First-principles data

According to r2SCAN meta-GGA, CaMg4Au5 (space group P4/mmm) has a mean Bader basin volume V_Bader of Ca of 13.4 Å³, a mean Bader basin volume V_Bader of Mg of 5.8 Å³ and a mean Bader basin volume V_Bader of Au of 30.0 Å³.
According to r2SCAN meta-GGA, La₂FeCo₃ (space group #8) has a mean Bader basin volume V_Bader of La of 20.1 Å³, a mean Bader basin volume V_Bader of Fe of 14.9 Å³ and a mean Bader basin volume V_Bader of Co of 15.9 Å³.
At the r2SCAN+rVV10 level, NaTlTiCl6 (space group P312) shows a mean Bader basin volume V_Bader of Na of 9.0 Å³, a mean Bader basin volume V_Bader of Tl of 32.0 Å³, a mean Bader basin volume V_Bader of Ti of 8.3 Å³ and a mean Bader basin volume V_Bader of Cl of 32.6 Å³.
At the r2SCAN meta-GGA level, La₃Ag₄In₂ (space group #12) shows a mean Bader basin volume V_Bader of La of 24.2 Å³, a mean Bader basin volume V_Bader of Ag of 26.1 Å³ and a mean Bader basin volume V_Bader of In of 27.5 Å³.
According to r2SCAN+rVV10, Y₈CP₃Te₄ (space group #166) has a mean Bader basin volume V_Bader of Y of 15.8 Å³, a mean Bader basin volume V_Bader of C of 23.8 Å³, a mean Bader basin volume V_Bader of P of 31.0 Å³ and a mean Bader basin volume V_Bader of Te of 38.6 Å³.
According to r2SCAN+rVV10, K₂PbSnSb₂ (space group #156) has a mean Bader basin volume V_Bader of K of 20.8 Å³, a mean Bader basin volume V_Bader of Pb of 34.5 Å³, a mean Bader basin volume V_Bader of Sn of 34.4 Å³ and a mean Bader basin volume V_Bader of Sb of 42.5 Å³.
According to r2SCAN meta-GGA, ScHf2NiCu2Al3 (space group Amm2) has a mean Bader basin volume V_Bader of Sc of 11.1 Å³, a mean Bader basin volume V_Bader of Hf of 15.1 Å³, a mean Bader basin volume V_Bader of Ni of 24.8 Å³, a mean Bader basin volume V_Bader of Cu of 22.7 Å³ and a mean Bader basin volume V_Bader of Al of 10.7 Å³.
At the r2SCAN meta-GGA level, TaNi₂Pt (space group #63) shows a mean Bader basin volume V_Bader of Ta of 12.1 Å³, a mean Bader basin volume V_Bader of Ni of 11.3 Å³ and a mean Bader basin volume V_Bader of Pt of 18.2 Å³.
At the r2SCAN meta-GGA level, WMoGe₄ (space group #123) shows a mean Bader basin volume V_Bader of W of 15.8 Å³, a mean Bader basin volume V_Bader of Mo of 15.1 Å³ and a mean Bader basin volume V_Bader of Ge of 14.8 Å³.
According to r2SCAN meta-GGA, HfZn₅ (space group #65) has a mean Bader basin volume V_Bader of Hf of 15.0 Å³ and a mean Bader basin volume V_Bader of Zn of 15.4 Å³.
According to r2SCAN meta-GGA, La₂Ni₄Zn₅ (space group #69) has a mean Bader basin volume V_Bader of La of 21.9 Å³, a mean Bader basin volume V_Bader of Ni of 15.8 Å³ and a mean Bader basin volume V_Bader of Zn of 15.4 Å³.
At the r2SCAN meta-GGA level, CuPd3Se6 (space group R3) shows a mean Bader basin volume V_Bader of Cu of 11.9 Å³, a mean Bader basin volume V_Bader of Pd of 16.2 Å³ and a mean Bader basin volume V_Bader of Se of 23.3 Å³.
At the r2SCAN meta-GGA level, Li3RaAs2 (space group C2/m) shows a mean Bader basin volume V_Bader of Li of 4.0 Å³, a mean Bader basin volume V_Bader of Ra of 32.8 Å³ and a mean Bader basin volume V_Bader of As of 44.6 Å³.
According to r2SCAN meta-GGA, Ni2Pd4Cu3 (space group C2/m) has a mean Bader basin volume V_Bader of Ni of 11.4 Å³, a mean Bader basin volume V_Bader of Pd of 15.2 Å³ and a mean Bader basin volume V_Bader of Cu of 11.2 Å³.
According to r2SCAN meta-GGA, Y₂IrPtAl₄ (space group #38) has a mean Bader basin volume V_Bader of Y of 15.8 Å³, a mean Bader basin volume V_Bader of Ir of 37.5 Å³, a mean Bader basin volume V_Bader of Pt of 35.9 Å³ and a mean Bader basin volume V_Bader of Al of 11.9 Å³.
According to r2SCAN+rVV10, CsRbTl₂Cl₈ (space group #82) has a mean Bader basin volume V_Bader of Cs of 36.4 Å³, a mean Bader basin volume V_Bader of Rb of 27.8 Å³, a mean Bader basin volume V_Bader of Tl of 20.8 Å³ and a mean Bader basin volume V_Bader of Cl of 34.5 Å³.
According to r2SCAN meta-GGA, PdPt₃Ge₂ (space group #26) has a mean Bader basin volume V_Bader of Pd of 15.8 Å³, a mean Bader basin volume V_Bader of Pt of 18.0 Å³ and a mean Bader basin volume V_Bader of Ge of 11.7 Å³.
At the r2SCAN meta-GGA level, BaCo₂GeP (space group #107) shows a mean Bader basin volume V_Bader of Ba of 25.3 Å³, a mean Bader basin volume V_Bader of Co of 12.8 Å³, a mean Bader basin volume V_Bader of Ge of 22.0 Å³ and a mean Bader basin volume V_Bader of P of 19.9 Å³.
According to r2SCAN meta-GGA, TaMoIrPt (space group #47) has a mean Bader basin volume V_Bader of Ta of 12.3 Å³, a mean Bader basin volume V_Bader of Mo of 13.6 Å³, a mean Bader basin volume V_Bader of Ir of 17.8 Å³ and a mean Bader basin volume V_Bader of Pt of 17.9 Å³.
According to r2SCAN+U, jacobsite (Mn ferrite) has a mean Bader basin volume V_Bader of Mn of 11.6 Å³, a mean Bader basin volume V_Bader of Fe of 7.6 Å³ and a mean Bader basin volume V_Bader of O of 12.7 Å³.
At the r2SCAN meta-GGA level, Y₃NiPd₂ (space group #123) shows a mean Bader basin volume V_Bader of Y of 15.6 Å³, a mean Bader basin volume V_Bader of Ni of 23.6 Å³ and a mean Bader basin volume V_Bader of Pd of 26.8 Å³.
At the r2SCAN meta-GGA level, Mg₅ZnIn₆ (space group #71) shows a mean Bader basin volume V_Bader of Mg of 8.0 Å³, a mean Bader basin volume V_Bader of Zn of 22.1 Å³ and a mean Bader basin volume V_Bader of In of 34.1 Å³.
At the r2SCAN meta-GGA level, Mg₂HfPt (space group #216) shows a mean Bader basin volume V_Bader of Mg of 6.0 Å³, a mean Bader basin volume V_Bader of Hf of 17.5 Å³ and a mean Bader basin volume V_Bader of Pt of 41.2 Å³.
According to r2SCAN meta-GGA, FePd₆Bi (space group #123) has a mean Bader basin volume V_Bader of Fe of 11.0 Å³, a mean Bader basin volume V_Bader of Pd of 16.2 Å³ and a mean Bader basin volume V_Bader of Bi of 18.5 Å³.